Computed values

At the PBEsol level, Ta on W's site at the ⟨100⟩ edge dislocation in W (#229) (b = ⟨100⟩, ξ ∥ ⟨011⟩, (011) glide plane, defect repeated periodically every 8.9 Å along the line) shows a nearest-neighbor distance of Ta in the bulk of 2.75 Å and a Lowdin charge of Ta, bulk of 0.07 e.